| Compound | Symmetry | Case | Method | Remark | Result |
|---|---|---|---|---|---|
| Ta2Mo4C3 | C2/m | neutral Mo interstitial, 27-atom cell, from the pure elements | rMS-RPBEl | doubtful: it includes the strain energy of another functional's geometry | energy of formation 7.7 eV |
| Ca2RhPt3Sn4 | P-4m2 | neutral Sn vacancy (site 1 of 3), 30-atom cell | HSEsol | - | density of states N(E) averaged over approximately E$_{F}$ ± 0.4 eV 0.424 states/eV per atom |